Crystal, Symmetry, System, Functional, Remark, Result
monoclinic PtHfS₂Se₂, Pm, "atomically thin sheet, 1L nanosheet", r2SCAN, doubtful, VBM depth below vacuum 5.98 eV
rhombohedral Sb₂STe₂, R3m, "atomically thin sheet, 1L nanosheet", r²SCAN+D3(BJ), doubtful, VBM depth below vacuum 4.95 eV
monoclinic Cd₂Mg₂SeS₃, Cm, -, PBE+D3(BJ), -, effective mass of electrons 0.19 m_e
HfZr2CN2, P3m1, -, SCAN, -, mean density of states in a window of roughly ±0.4 eV centred on E_F 0.287 states/eV per atom
GaAl7N8, Cm, "neutral Al vacancy (site 6 of 7), 32-atom cell, from the pure elements", MACE-MPA-0 (machine-learned potential), -, ΔE_f 8.84 eV
monoclinic Mo₄S₅Se₃, Pm, -, HSE06, -, calculated width of the largest electronic gap close to E_F 1.181 eV; calculated HOMO-LUMO energy gap ΔE_HL 1.181 eV
tetragonal Fe₂Si, I4/mmm, "(001) face, slab thickness = 4.4 Å", r2SCAN, doubtful: it includes the strain energy of another functional's geometry, surface energy 2.39 J/m²
rhombohedral TiHfC₂, R3̄m, "Nb_Hf, with 14.3% niobium", PBE, -, mean density of states in a window of roughly ±0.4 eV centred on E_F 0.175 states/eV per atom
Si5C3Ge2, C2, -, PBE, doubtful: it includes the strain energy of another functional's geometry, heat of formation 0.14 eV/atom
tetragonal Al₆WNb, P4/mmm, -, PBEsol, doubtful, mean density of states in a window of roughly ±0.4 eV centred on E_F 0.374 states/eV per atom
tetragonal ZnBaAsF, P4/nmm, "(100) face, slab thickness = 6.3 Å", LDA, -, VBM depth below vacuum 3.69 eV
hexagonal Ga₄Ti₅, P6₃/mcm, "V_Ti⁰ (11-fold site), 36-site supercell", r2SCAN, -, mean density of states in a window of roughly ±0.4 eV centred on E_F 0.918 states/eV per atom
orthorhombic Zn₂MgSeTe₂, Imm2, "(100) face, slab thickness = 4.3 Å", PBEsol, -, surface energy 0.29 J/m²
orthorhombic Pd₃Ti₂, Cmcm, "Ag_Pd (next to 4 Pd and 8 Ti), with 16.7% silver", PBEsol, -, mean density of states in a window of roughly ±0.4 eV centred on E_F 0.900 states/eV per atom
Sn₂ZrHfN₄Cl₄, -, atomically thin sheet, PBEsol, -, mean nearest-neighbour (NN) spacing 2.296 Å; out-of-plane distance between the outermost atoms 6.408 Å; lattice constant a 3.480 Å; lattice parameter b 6.328 Å; Zr–neighbour distance averaged over the 4 closest atoms 2.162 Å; Hf–neighbour distance averaged over the 4 closest atoms 2.156 Å
rutile VO₂, P4₂/mnm, "(001) face, slab thickness = 4.1 Å", LDA, -, mean density of states in a window of roughly ±0.2 eV centred on E_F 0.634 states/eV per atom